Simulation summary

the reaction CHNH2* → CNH2* + H* on Co/Si-terminated CoSi2(110) by rev-vdW-DF2 (remark: this method missed its lab check) => transition-state energy relative to the adsorbed reactant 0.96 eV
the reaction Rh(Me-amd)(CO)2* → Rh(Me-amd)(CO)* + CO* on Rh(111) precovered with 5.1 C2H5 per nm², 1.57 nm² cell, Me-amd: N,N'-dimethylacetamidinate by rev-vdW-DF2 (remark: this method missed its lab check on clean surfaces' barriers; a ligand is bound by another atom than usual) => transition-state energy relative to the adsorbed reactant 0.10 eV
N(CH$_3$)$_2$(ads) → CH$_3$NCH$_2$(ads) + H(ads) on NbSi$_2$(10$\bar{1}$2) (Si termination, Si precoverage 13.7 nm⁻²), supercell area of 1.53 nm² by RPBE//rev-vdW-DF2 (remark: the surface itself rearranges; the layer rearranges into a higher form than its reference, and a lower one may exist; the layer has a lower arrangement that the search missed) => transition-state energy relative to the adsorbed reactant 1.32 eV
reaction Ru(Me-amd)2(CO)2* → Ru(CH3NC(CH3)NCH2)(Me-amd)(CO)2* + H* on Ru(0001) precovered with 10.1 H per nm², 1.59 nm² cell, Me-amd: N,N'-dimethylacetamidinate by RPBE//rev-vdW-DF2 (remark: a stray imaginary mode, so a lower structure may lie near; the search may have missed a lower arrangement of the layer; the reactant is unbound in this method, so this means little) => transition-state energy relative to the adsorbed reactant 0.69 eV
reaction Zr(CH3)2Cp2* → Zr(CH3)2(Cp)* + (Cp)* on Al-terminated D023-ZrAl3(110) by optB88-vdW//rev-vdW-DF2 (remark: the same calculation in rev-vdW-DF2 missed its lab check; the barrier may be far too high, as the path may not begin at the reactant's lowest pose; the saddle is mainly another motion than the bond's breaking) => transition-state energy relative to the adsorbed reactant 1.29 eV, transition-state energy relative to the gas-phase reactant 0.46 eV
the reaction MoO2(acac)2* → MoO2(CH3C(O)CC(CH3)O)(acac)* + H* on Mo(110) precovered with 9.1 O per nm², 1.75 nm² cell, acac: acetylacetonate by optB88-vdW//rev-vdW-DF2 (remark: the same calculation in rev-vdW-DF2 missed its lab check on clean surfaces' barriers; the barrier may be too high, as the path starts above the reactants' lowest state) => transition-state energy relative to the adsorbed reactant 1.31 eV, transition-state energy relative to the gas-phase reactant -3.74 eV, ΔE$_a$,app (covered − clean), with gas-phase reference states 1.53 eV
reaction SiH* → H* + Si* on Si/Ti-terminated Ti5Si3(0001) by r2SCAN+rVV10//rev-vdW-DF2 (remark: the same calculation in rev-vdW-DF2 missed its lab check; run without spin, with rev-vdW-DF2's change with spin added; the program warned about an electronic state; the barrier may be too low, as DFT didn't follow the whole path) => transition-state energy relative to the adsorbed reactant 0.23 eV
the reaction AlClI2* → AlClI* + I* on Al/Cu-terminated θ-CuAl2(101) by rev-vdW-DF2 (remark: this method missed its lab check) => transition-state energy relative to the adsorbed reactant 0.01 eV, transition-state energy relative to the gas-phase reactant -1.86 eV
dissociation of Al(CH$_3$)$_3$* into Al(CH$_3$)$_2$* and CH$_3$* on the Al-terminated RuAl(100) slab precovered by CO at 11.2 per nm², supercell area of 1.07 nm² by RPBE//rev-vdW-DF2 (remark: it may split as it lands; the surface itself rearranges; the layer rearranges into a higher form than its reference, and a lower one may exist; the path may rise further; only an estimate, as no saddle converged; the reactant is unbound in this method, so this means little) => transition-state energy relative to the adsorbed reactant 6.69 eV
reaction AlCl* → Al* + Cl* on Al/Cu-terminated η2-CuAl(001) (axes b < c < a) by RPBE//rev-vdW-DF2 => transition-state energy relative to the adsorbed reactant 0.31 eV, transition-state energy relative to the gas-phase reactant -1.11 eV
the reaction Sc(N(CH3)2)3* → Sc(CH3NCH2)(N(CH3)2)2* + H* on Sc/Si-terminated ScSi(010) (axes c < a < b) by rev-vdW-DF2 (remark: this method missed its lab check; the barrier may be too low, as DFT didn't follow the whole path) => transition-state energy relative to the adsorbed reactant 0.78 eV, transition-state energy relative to the gas-phase reactant -3.04 eV
dissociation of Mo(HBr)NBr$_2$* into MoNBr$_2$* and HBr* on Mo/N-terminated β-Mo$_2$N(001) by RPBE//rev-vdW-DF2 (remark: a bond is so stretched that an adsorbate may be little more than its pieces; the saddle has no imaginary mode on a rigid slab) => transition-state energy relative to the adsorbed reactant 0.02 eV
dissociation of adsorbed HI into adsorbed H and I on Ir(111) with 2.9 preadsorbed PF$_3$ per nm², supercell area of 1.03 nm² by rev-vdW-DF2 (remark: this method missed its lab check on clean surfaces' barriers; the saddle is mainly another motion than the bond's breaking) => transition-state energy relative to the adsorbed reactant 0.11 eV, reverse barrier height, E$_b$,rev, from products at infinite separation on the surface 1.75 eV
the reaction Ni(C2H4)Cl* → NiCl* + C2H4* on Ni(111) by r2SCAN+rVV10//rev-vdW-DF2 (remark: the same calculation in rev-vdW-DF2 missed its lab check) => transition-state energy relative to the adsorbed reactant 0.42 eV
splitting of surface-bound SiF2I2 into surface-bound SiFI2 and one fluorine adatom on the molybdenum/silicon-terminated (110) face of tetragonal MoSi2 by rev-vdW-DF2 (remark: this method missed its lab check; the barrier may be too low, as DFT didn't follow the whole path) => transition-state energy relative to the adsorbed reactant 0.75 eV, transition-state energy relative to the gas-phase reactant -1.42 eV
OH* → H* + O* on Al-terminated NiAl(100) by RPBE//rev-vdW-DF2 => transition-state energy relative to the adsorbed reactant 0.82 eV
reaction Pt(CH3)3(Cp)* → Pt(CH2)(CH3)2(Cp)* + H* on Si-terminated PtSi(011) (axes b < a < c) precovered with 15.8 Si per nm², supercell area of 1.58 nm² by r2SCAN+rVV10//rev-vdW-DF2 (remark: the same calculation in rev-vdW-DF2 missed its lab check on clean surfaces' barriers; the search may have missed a lower arrangement of the layer) => transition-state energy relative to the adsorbed reactant 1.94 eV, transition-state energy relative to the gas-phase reactant 1.27 eV
CH$_2$NCHCH* → CHCHN* + CH$_2$* on Al-terminated Ni$_2$Al$_3$(10$\bar{1}$1) by RPBE//rev-vdW-DF2 => transition-state energy relative to the adsorbed reactant 1.28 eV
SiH$_4$* → SiH$_3$* + H* step on a RhSi(011) surface (MnP type, b < a < c) terminated by Si and precovered with 15.2 Si atoms per nm², supercell area of 1.58 nm² by rev-vdW-DF2 (remark: this method missed its lab check on clean surfaces' barriers) => transition-state energy relative to the adsorbed reactant 0.69 eV, reverse barrier height, E$_b$,rev, from products at infinite separation on the surface 1.61 eV, transition-state energy relative to the gas-phase reactant 0.39 eV